Boltzmann equation in r2SCAN predicts that Mg2ZnSe2S (Cmc21) has a share of the lattice thermal conductivity that is tunnelling between modes at 300 K by the Boltzmann equation in r2SCAN of 1.27 %, a ratio of the best direction's lattice thermal conductivity to the worst's at 300 K by the Boltzmann equation in r2SCAN of 1.13, a lattice thermal conductivity in its worst direction at 300 K by the Boltzmann equation in r2SCAN of 9.84 W/(m K), a mean width of the phonons, as a share of their frequency, at 300 K by the Boltzmann equation in r2SCAN of 1.10 % and a mean lattice thermal conductivity in r2SCAN at 300 K of 10.6 W/(m K). Boltzmann equation in r2SCAN gives Zn2Sc2O5 (R3m) a share of the lattice thermal conductivity that is tunnelling between modes at 300 K by the Boltzmann equation in r2SCAN of 3.00 %, a ratio of the best direction's lattice thermal conductivity to the worst's at 300 K by the Boltzmann equation in r2SCAN of 1.45, a lattice thermal conductivity in its worst direction at 300 K by the Boltzmann equation in r2SCAN of 8.13 W/(m K), a mean width of the phonons, as a share of their frequency, at 300 K by the Boltzmann equation in r2SCAN of 2.60 % and a mean lattice thermal conductivity in r2SCAN at 300 K of 10.6 W/(m K). Boltzmann equation in r2SCAN gives RbB2AsO6 (I-42d) a share of the lattice thermal conductivity that is tunnelling between modes at 300 K by the Boltzmann equation in r2SCAN of 42.77 %, a ratio of the best direction's lattice thermal conductivity to the worst's at 300 K by the Boltzmann equation in r2SCAN of 1.17, a lattice thermal conductivity in its worst direction at 300 K by the Boltzmann equation in r2SCAN of 1.63 W/(m K), a mean width of the phonons, as a share of their frequency, at 300 K by the Boltzmann equation in r2SCAN of 3.10 % and a mean lattice thermal conductivity in r2SCAN at 300 K of 1.82 W/(m K). Boltzmann equation in r2SCAN+rVV10 predicts that Ba8AgP5 (P21/m) has a share of the lattice thermal conductivity that is tunnelling between modes at 300 K by the Boltzmann equation in r2SCAN of 28.00 %, a ratio of the best direction's lattice thermal conductivity to the worst's at 300 K by the Boltzmann equation in r2SCAN of 1.81, a lattice thermal conductivity in its worst direction at 300 K by the Boltzmann equation in r2SCAN of 0.52 W/(m K), a mean width of the phonons, as a share of their frequency, at 300 K by the Boltzmann equation in r2SCAN of 3.50 % and a mean lattice thermal conductivity in r2SCAN with dispersion forces at 300 K of 0.70 W/(m K). Boltzmann equation in r2SCAN gives Cu2InBSe4 (I-4) a share of the lattice thermal conductivity that is tunnelling between modes at 300 K by the Boltzmann equation in r2SCAN of 4.15 %, a ratio of the best direction's lattice thermal conductivity to the worst's at 300 K by the Boltzmann equation in r2SCAN of 1.03, a lattice thermal conductivity in its worst direction at 300 K by the Boltzmann equation in r2SCAN of 3.23 W/(m K), a mean width of the phonons, as a share of their frequency, at 300 K by the Boltzmann equation in r2SCAN of 3.09 % and a mean lattice thermal conductivity at 300 K by the Boltzmann equation in r2SCAN of 3.30 W/(m K). Boltzmann equation in r2SCAN+rVV10 gives ZnCo2Se4 (C2/m) a share of the lattice thermal conductivity that is tunnelling between modes at 300 K by the Boltzmann equation in r2SCAN of 11.00 % and a mean width of the phonons, as a share of their frequency, at 300 K by the Boltzmann equation in r2SCAN of 3.70 %. Boltzmann equation in r2SCAN+rVV10 gives ScSbTe3 (Pnma) a share of the lattice thermal conductivity that is tunnelling between modes at 300 K by the Boltzmann equation in r2SCAN of 6.32 %, a ratio of the best direction's lattice thermal conductivity to the worst's at 300 K by the Boltzmann equation in r2SCAN of 4.92, a lattice thermal conductivity in its worst direction at 300 K by the Boltzmann equation in r2SCAN of 0.44 W/(m K), a mean width of the phonons, as a share of their frequency, at 300 K by the Boltzmann equation in r2SCAN of 2.09 % and a mean lattice thermal conductivity at 300 K by the Boltzmann equation in r2SCAN of 1.13 W/(m K). Boltzmann equation in r2SCAN predicts that La2Si2As2P3H (P21) has a share of the lattice thermal conductivity that is tunnelling between modes at 300 K by the Boltzmann equation in r2SCAN of 4.48 %, a ratio of the lattice thermal conductivity in r2SCAN at 300 K in the best direction to that in the worst of 2.4, a lattice thermal conductivity in r2SCAN at 300 K in the worst direction of 2.61 W/(m K), a mean width of the phonons, as a share of their frequency, in r2SCAN at 300 K of 1.0 % and a mean lattice thermal conductivity at 300 K by the Boltzmann equation in r2SCAN of 4.39 W/(m K).